{"compound": "loss of one F atom from adsorbed MoF2 to the Mo(111) surface, leaving MoF* and F*", "method": "harmonic transition-state theory on RPBE//rev-vdW-DF2", "log10 of the forward rate coefficient in s⁻¹ at 200 °C": 10.7, "log10 of the forward rate coefficient in s⁻¹ at 300 °C": 11.1, "log10 of the forward rate coefficient in s⁻¹ at 400 °C": 11.4, "base-10 logarithm of the per-site reverse rate constant in s⁻¹ at 300 °C and unit coverages": 10.7}
{"compound": "Ru–ring bond cleavage in adsorbed Ru(cyclo[CCHCHCHCHCH]) on Ru(0001), giving Ru* and cyclo[CCHCHCHCHCH]*", "method": "harmonic transition-state theory on RPBE//rev-vdW-DF2", "log10 of the forward rate coefficient in s⁻¹ at 200 °C": 9.0, "log10 of the forward rate coefficient in s⁻¹ at 300 °C": 9.7, "log10 of the forward rate coefficient in s⁻¹ at 400 °C": 10.2, "base-10 logarithm of the per-site reverse rate constant in s⁻¹ at 300 °C and unit coverages": 10.0}